With DFT-HSE06, we obtain for La2ZnHfO6 in R-3 a theoretical band gap of 5.96 eV. Calculations on Bi2SiO5 in Pnma with DFT-HSE06 yield a theoretical band gap of 3.78 eV. Calculations on the Ca-Ga-Al compound Ca2Ga2Al in C2/m with DFT-r2SCAN yield a theoretical band gap of 0.00 eV. With DFT-HSE06, we obtain for rubidium lithium cerium chloride (RbLiCeCl6) in P-31c a theoretical band gap of 3.31 eV. With DFT-HSE06, we obtain for YbZr(PO4)2 in C2 a theoretical band gap of 0.47 eV. Calculations on Ba6ZnMn2Cl6F12 in P-3 with r²SCAN+U yield a theoretical band gap of 4.21 eV. With DFT-HSE06, we obtain for Sc4CS3 in I4/mmm a theoretical band gap of 0.00 eV. With r²SCAN+rVV10, we obtain for Cs3NbPo4 in I-43m a theoretical band gap of 1.30 eV. With DFT-HSE06, we obtain for La6SbS4 in Cmcm a theoretical band gap of 0.00 eV. Calculations on mercury zinc sulfide (Hg2ZnS3) in Cmc2_1 with GW (G₀W₀@r²SCAN) yield a theoretical band gap of 1.27 eV. With DFT-r2SCAN, we obtain for the Sr-Zn-Sn compound Sr2Zn2Sn in C2/m a theoretical band gap of 0.00 eV. Calculations on Pb4GaSb3O13 in R3m with DFT-HSE06 yield a theoretical band gap of 2.22 eV.